crystal, space group, system, method, ionization potential [eV], experimental value
α-cristobalite SiO2, P41212, "(100) surface, 10.1 Å film", GGA-PBEsol, 7.1, SiO2 (amorphous): ionisation energy = 9.4 eV
Sc4AlInN6 (010) surface, #12, d_slab = 9.4 Å, GGA-PBEsol, 3.6, -